Calculated properties

According to r²SCAN, the Fe_{Pd} defect in Sc2Pd2Ag (P4/mbm, #127) (sublattice concentration 1/12) (remark: doubtful) has an energy of substitution of 2.42 eV.

According to r²SCAN, the Sn_{Ge} defect in SrGeP2O8 (C2/m, #12) (sublattice concentration 1/4) has an energy of substitution of -0.15 eV.

According to r²SCAN, the Mg_{Ti} defect in TiPdSi (Pnma, #62) (sublattice concentration 1/8) has an energy of substitution of 1.34 eV.

At the vdW-DF3-opt1 level, Si substituting for S in 2H-TaS2 (P63/mmc) (1 in 16) (remark: doubtful: it includes the strain energy of another functional's geometry) shows an energy of substitution of 3.07 eV.

According to LDA, the Bi_{In} defect in wolframite-type indium orthovanadate (sublattice concentration 1/4) (remark: doubtful: it includes the strain energy of another functional's geometry) has an energy of substitution of 0.99 eV.

According to r²SCAN, the Si_{Ga} defect (site 1 of 6) in Ga2NP (Cm, #8) (sublattice concentration 1/12) has an energy of substitution of 0.71 eV.

At the PBEsol level, the As_{Ge} defect (site 1 of 2) in SrMgRh2Ge2 (P4mm, #99) (sublattice concentration 1/8) shows an energy of substitution of -0.15 eV.

According to r²SCAN, the Nb_{V} defect in VNi2Ga (I4/mmm, #139) (sublattice concentration 1/8) (remark: doubtful) has an energy of substitution of -0.10 eV.

At the HSE06 level, the S_{O} defect (site 1 of 3) in calcium metavanadate (C2/m, #12) (sublattice concentration 1/36) shows an energy of substitution of 2.85 eV.

At the r2SCAN+SOC level, the Mg_{Pd} defect in PdAl (P213, #198) (sublattice concentration 1/16) (remark: doubtful: it includes the strain energy of another functional's geometry) shows an energy of substitution of 1.53 eV.

According to r2SCAN+SOC, Cl substituting for Se (site 2 of 2) in Pb2SSe (Pmmm) (1 in 6) has an energy of substitution of -0.44 eV.

According to HSE06, the Ge_{Pt} defect (next to 3 Pt and 3 Te) in Pt2Te3 (C2/m, #12) (sublattice concentration 1/12) has an energy of substitution of 1.53 eV.

At the PET-MAD-S 1.6+D3(BJ) (machine-learned potential) level, the Sb_{Sn} defect (next to 2 Ge and 2 Sn) in Sn2GeSi (I212121, #24) (sublattice concentration 1/16) shows an energy of substitution of 0.31 eV.

According to HSE06, Au substituting for In in In (I4/mmm) (1 in 32) has an energy of substitution of -0.02 eV.

At the HSE06 level, the B_{C} defect (site 2 of 3) in Nb8C3N5 (Amm2, #38) (sublattice concentration 1/6) shows an energy of substitution of 1.45 eV.

At the PBEsol level, the Ru_{Ir} defect in IrAlF6 (R-3, #148) (sublattice concentration 1/4) shows an energy of substitution of -0.98 eV.